Calculated properties

HfB$_2$ in P6/mmm, Rh dissolved, chemical potentials bounded by the elemental phases or spontaneous vacancy formation, competing compounds not considered by RPBE on r2SCAN geometries (remark: the same calculation in r2SCAN missed its lab check; may not be converged with the cell's size; this route is in doubt) -> equilibrium activation energy of diffusion by Hf vacancies, from its most stable site (Hf-rich) 10.38 eV, equilibrium activation energy of diffusion by Hf vacancies, from its most stable site (B-rich) 5.70 eV